crystal & system & theory & remark & (+1/-1) charge transition level above the VBM of SnO [eV] \\
\hline
a regular Sn-Al bond with added H near the interface of amorphous Al2O3 on SnO(001) & 0.7 Å into the SnO from interface 1 & TASK & one site in one model; the passivant doesn't stay bonded at the defect; the defect moves or rebonds away from this site; the same calculation in HSE06 missed its lab check & 0.22 \\